DFT results

HfZr2TiSi8 [Amm2] by HSE06 => E_form -0.6 eV atom⁻¹